orthorhombic BaSe₃Zr (space group No. 65) / MACE-MPA-0 (machine-learned potential) / E_form -1.57 eV per atom
monoclinic AsPb₄Sb₃Sr₂ (space group No. 8) / r2SCAN / E_form -0.60 eV per atom
rhombohedral Pb₅STe₄ (space group No. 160) / PBEsol / E_form -0.18 eV per atom
KAlS3 (space group Cmc21) / PET-OMAD-S (machine-learned potential) / E_form -0.77 eV per atom